DFT results

According to LAK ΔSCF on r²SCAN geometries, a Zn atom (neighbours O at 1.87, 1.94 and 2.01 Å; H at 1.62 Å; nearest metal Zn at 2.70 Å; 1.62 Å from the defect) at an O vacancy holding two H (charge 0; as two H on metals; the missing O was bonded to 2 In and 1 Zn; nearest metals Zn at 2.0 Å, In at 2.1 Å, Zn at 2.9 Å, In at 3.1 Å and Zn at 3.4 Å) in amorphous phase of In-Ga-Zn-O with 2:1:2 cation stoichiometry (remark: not checked against measurements; a learned potential made the glass; includes a lasting rearrangement of the glass) has a Zn 2p core-level shift (CLS) from the mean Zn binding energy in the pristine film of -0.22 eV. According to DD-RSH-CAM, Pb on Si's site in Si2CN4 in Aea2 (remark: spin-orbit coupling matters here, and is left out) has a transition level ε(0/2-) measured from the VBM of 3.62 eV and a transition level ε(0/2-) measured down from the CBM of 3.84 eV. According to r²SCAN+rVV10, an α-In2Se3-type monolayer of AlGaSe2Te (Se-Al-Te-Ga-Se from the bottom) (the polar form is the one with its fourfold metal below, in the reversed form with its fourfold metal above, on the polar form's lattice) (remark: not checked against measurements; the gap closes away from the polar form, so it's sensitive to the k-mesh; the polar form is unstable) has a total energy referenced to the polar state of -355.60 meV per 5-atom cell. At the r²SCAN ΔSCF on r²SCAN+rVV10 geometries level, a Zr atom (in C6H18N3Zr; bonded to 3 N, and to 2 N of the surface) of the adsorbed product of the step N-H* + Zr(NMe2)4 → N-Zr(NMe2)3* + HNMe2 on (101) face of alpha-cristobalite (SiO2) bearing 4.9 NH2 groups per square nanometer (coverage 0.61 per nm²) (remark: not checked against measurements; one of several forms of this termination; the surface is metastable, as it has a lower form; the product may have lower forms; less sure for a transition metal in a compound) shows a zirconium 3d5/2 core-level binding energy shift relative to Zr with 4 N neighbours in gaseous Zr(NMe2)4 of -0.50 eV, an initial-state part of the Zr 3d5/2 shift (relative to Zr bonded to 4 N in gaseous Zr(NMe2)4) of 0.05 eV and a final-state (screening) part of the Zr 3d5/2 shift (relative to Zr bonded to 4 N in gaseous Zr(NMe2)4) of -0.55 eV. At the ωB97X-D3(BJ) level, the transition state of the gas-phase oxidative addition Mo(EtCp)2 + CH4 → MoH(EtCp)2(CH3) (singlet path) shows an imaginary-mode wavenumber (magnitude) of 843 cm-1 and a Σq_Hirshfeld (atoms of reactant 1) of 0.07 e. At the DD-r²SCAN level, the (V_O + C_O) complex in baddeleyite-type HfO2 (on the O site with 4 Hf neighbours at a mean 2.20 Å and the O site with 4 Hf neighbours at a mean 2.20 Å, net spin 1 μB at charge -1 and 0 μB at charge -2, in a metastable form at charge -1) shows a generalised configuration coordinate offset ΔQ between the -1 and -2 charge states of 2.75 amu^½ Å and a largest atomic displacement between the -1 and -2 charge states of 0.10 Å. According to r²SCAN, O_i in hexagonal La2O3 (net spin 0 μB at charge 0 and 1 μB at charge -1, in a metastable form at charge 0) (remark: one charge is never the lowest (negative U); one vibration describes it poorly; from an extrapolated curve; such values missed their lab check) has a mean number of phonons emitted (Huang–Rhys factor) on relaxing in charge state 0 from the charge -1 geometry of 35 and a mean number of phonons emitted (Huang–Rhys factor) on relaxing in charge state -1 from the charge 0 geometry of 200. According to r²SCAN+rVV10, F-for-OH exchanged GaN(10-10) at 2.0 per nm², with one OH on each top Ga and one H on each top N before the exchange (0.99 nm² cell) has a change in vacuum level on surface modification, aligned to the potential in the slab interior of 0.47 eV.